Computed values

vacancy on a Mo site near the interface of amorphous HfO$_{2}$ on monolayer MoS$_{2}$, 3.1 Å into monolayer MoS$_{2}$ from interface 2, site bonded to 6 S; HSE06+D3(BJ) (remark: one site in one model; not converged with the cell's size; a broken-symmetry spin state; this method missed its lab check); transition level above valence band of monolayer MoS2 (+4/+3) 0.36 eV; transition level below conduction band of monolayer MoS2 (+4/+3) 1.76 eV; transition level above valence band of amorphous HfO2 (+4/+3) 1.28 eV; transition level below conduction band of amorphous HfO2 (+4/+3) 4.28 eV; transition level above valence band of monolayer MoS2 (+3/+2) 0.63 eV; transition level below conduction band of monolayer MoS2 (+3/+2) 1.49 eV